F as an interstitial at the interface of TiSi(111) on Si(001), 1.12×10¹⁴ per cm² by HSE06 hybrid DFT (remark: another sort of site lies lower; a nearly equal site gives another shift; an idealized interface; the same calculation in r2SCAN failed its lab check) => electron barrier height 0.45 eV, p-type Schottky barrier height 0.70 eV
Al (111)/Cs2TeBr6 (111) interface by r2SCAN+rVV10 with HSE06 band edges (remark: this method failed a lab check: a barrier's change between two metals on one substrate) => electron barrier height 1.02 eV, hole barrier height 1.42 eV
Sn on ZnO(000-1) by r2SCAN with HSE06 band edges (remark: this method failed its lab check) => electron barrier height -0.10 eV, hole barrier height 2.60 eV
NiP3 on GaN(10-10) by r2SCAN with HSE06 band edges (remark: this method failed its lab check) => electron barrier height 0.64 eV, hole barrier height 2.51 eV